(0001) surface of β-Si3N4 with NH2 and NH coverages of 6.0 and 6.0 nm⁻², intact adsorbed Hf(MeCp)2Me(OMe), coverage 0.67 per nm²
functional: r²SCAN on r²SCAN+rVV10 geometries
ΔE_vac relative to the adsorbate-free surface: 0.41 eV